CeRb2P2S7 (space group C2) / r2SCAN+rVV10 / site moments (Ce): 0.99 μB
Ba3Sr3AgIn2 (space group P-62m) / r²SCAN / site moments (Ba): 0.05 μB / site moments (Sr): 0.03 μB / site moments (Ag): 0.10 μB / site moments (In): 0.14 μB
InMgSc6 (space group P4/mmm) / r²SCAN / site moments (In): -0.06 μB
TaTlKCl6 (space group P-31c) / r2SCAN+rVV10 / site moments (Ta): 0.55 μB
Pt4Sc4Y5 (space group I4/m) / r²SCAN / site moments (Sc): 0.14 μB
Cs2NaPuCl6 (space group I4/m) / r2SCAN+rVV10 / site moments (Pu): 4.68 μB
Rb4AgU3S8 (space group R-3m) / r2SCAN+rVV10 / site moments (U): 2.16 μB
SrZnPdF6 (space group P312) / r²SCAN / site moments (Pd): 1.43 μB / site moments (F): 0.07 μB
VFeMgO4 (space group P4_1) / r2SCAN+U / site moments (Fe): 3.97 μB / site moments (V): -1.48 μB
CrCoCsCl6 (space group C2) / r2SCAN+U+rVV10 / site moments (Co): 2.66 μB / site moments (Cr): -2.74 μB
PuNaCs2Br6 (space group Fm-3m) / r2SCAN+U / site moments (Pu): 4.79 μB
AlInRh4Fe2 (space group P4/mmm) / r²SCAN / site moments (Rh): 0.59 μB
Al2Co9Ta (space group P4/mmm) / r²SCAN / site moments (Ta): -0.22 μB / site moments (Al): -0.05 μB
Am2O2Cl (space group P-3m1) / r²SCAN / site moments (Am): 5.72 μB / site moments (O): -0.06 μB
FeRhPd (space group I4mm) / r²SCAN / site moments (Fe): 3.37 μB / site moments (Rh): 0.82 μB / site moments (Pd): 0.35 μB
HfCe3K4Se8 (space group R-3m) / r2SCAN+rVV10 / site moments (Ce): 1.07 μB / site moments (Hf): 0.20 μB
V3TiSe8 (space group R-3m) / r2SCAN+rVV10 / site moments (Ti): 0.17 μB / site moments (V): 1.27 μB
Na4ZnCr3O8 (space group R-3m) / r2SCAN+U / site moments (Cr): 2.30 μB
HfRu2Zn (space group P4/mmm) / r²SCAN / site moments (Hf): -0.05 μB / site moments (Ru): 0.34 μB
Sc2Mg (space group I4/mmm) / r²SCAN / site moments (Sc): 0.38 μB
Mo2CoSb2O10 (space group C2/c) / r2SCAN+U / site moments (Co): 2.60 μB
NpYLi2F8 (space group I-4) / r2SCAN+U / site moments (Np): 3.49 μB
(NH4)2MnF6 (space group P63mc) / r2SCAN+U+rVV10 / site moments (Mn): 2.50 μB
ZnMgEuN2 (space group P3m1) / r²SCAN / site moments (Eu): 6.68 μB